With DFT-r2SCAN, we obtain for the recoil ejection of SiF2(OH) from the surface of α-cristobalite SiO₂(101) pre-covered with 4.9 F/nm² and then loaded with 3.7 HF/nm² (SiF₂(OH) recoiling as a unit along the outward normal, bound to the surface by 1 Si–O bond, its Si initially 1.03 Å below the uppermost atom, 1.63 nm² supercell at 0 K) (remark: not checked against measurements) a frozen-atom removal energy (to take neutral SiF2(OH) far away with every atom frozen) of 6.70 eV. With PBEsol on r2SCAN geometries, we obtain for the recoil ejection of Br from the surface of a-HfO₂ dosed with 0.8 HBr per nm², starting from the bare surface (Br knocked outward at 0° to the surface normal, no atom higher, 1 Br-Hf bond to the substrate, 1.19 nm² supercell at 0 K) (remark: not checked against measurements; a learned potential made the glass) a frozen-atom removal energy (to take neutral Br far away with every atom frozen) of 5.06 eV. With PBEsol on r2SCAN geometries, we obtain for the recoil ejection of Cl from the surface of initially bare Si(100), with buckled dimers (p(2×2)), then modified (added HCl: 6.8 per nm²) (kick along the outward normal to the Cl atom, which has 1 Cl-Si bond to the surface and is outermost, 1.18 nm² cell at 0 K) (remark: the same calculation in r2SCAN missed its lab check on differences between elements' cohesive energies) a frozen-atom removal energy (to take neutral Cl far away with every atom frozen) of 4.69 eV. Calculations on the recoil ejection of F from the surface of rearranged form of fluorinated rutile TiO2(110), with terminal F and bridging F (F knocked outward at 0° to the surface normal, no atom higher, 1 F-Ti bond to the substrate, 1.15 nm² supercell at 0 K) with HSE06 on r2SCAN geometries (remark: not checked against measurements) yield a frozen-atom removal energy (to take neutral F far away with every atom frozen) of 5.26 eV.